* YPd3Ge in P4mm: PET-MAD-S 1.6 (machine-learned potential) (remark: without LO-TO splitting) highest phonon wavenumber at q = 0 (without LO–TO splitting) 285 cm⁻¹
* HFeO2 in P-1: r2SCAN meta-GGA maximum atom-resolved spin moment 3.778 Bohr magnetons [experiment: HFeO2 (α (goethite), Pnma): ordered moment = 4 μB (for Fe)]